Calculated properties

r²SCAN on HSE06 geometries run on GaN, (Be(Ga)–Be(Ga)) defect complex, charge -1, spin 1/2, about Cs symmetry, nucleus: Ga with 4 N at 1.93 to 1.98 Å, 2.88 Å from the atom with the most spin finished: e²qQ/h for ⁶⁹Ga = -11.1 MHz, spin-up minus spin-down electron count in the atom's Voronoi cell = -0.003 electrons
DD-PBE0 on HSE06 geometries run on beta-Ga2O3 (C2/m), (Be(Ga)–Li(Ga)) defect complex, charge 0, spin 1/2, on the Ga site with 4 O at a mean 1.84 Å and the Ga site with 4 O at a mean 1.84 Å, about C1 symmetry, nucleus: Ga with 6 O at 1.94 to 2.08 Å, 1.96 Å from the atom with the most spin finished: e²qQ/h for ⁶⁹Ga = 11.1 MHz, spin-up minus spin-down electron count in the atom's Voronoi cell = -0.005 electrons